Simulation summary

ωB97M-V//ωB97X-D3(BJ) run on gaseous Bi(OH)2⁻, anion of: dihydroxobismuth finished: ground-state spin multiplicity = 1
ωB97M-V//ωB97X-D3(BJ) run on gaseous FeO⁺, cation of: iron monoxide finished: ground-state spin multiplicity = 6
ωB97M-V//ωB97X-D3(BJ) run on gaseous TaEtCl, name: chloro(ethyl)tantalum (remark: a ground state's spin is unsure) finished: ground-state spin multiplicity = 2
ωB97M-V//ωB97X-D3(BJ) run on gaseous ReI5⁺, rearranged, cation of: rhenium pentaiodide (remark: a ground state's spin is unsure) finished: ground-state spin multiplicity = 4
ωB97M-V//ωB97X-D3(BJ) run on gaseous CFClI⁺, cation of: chlorofluoroiodomethyl radical finished: ground-state spin multiplicity = 1
ωB97M-V//ωB97X-D3(BJ) run on gaseous As(NH2)2⁻, anion of: diamidoarsenic finished: ground-state spin multiplicity = 1
ωB97M-V//ωB97X-D3(BJ) run on gaseous Mg(OMe)⁺, cation of: methoxomagnesium finished: ground-state spin multiplicity = 1
ωB97M-V//ωB97X-D3(BJ) run on gaseous MoCl3(NMe2), name: trichloro(dimethylamido)molybdenum finished: ground-state spin multiplicity = 3